* BeCd3SeTe3 in R3m: GGA-PBEsol formation energy -0.40 eV/atom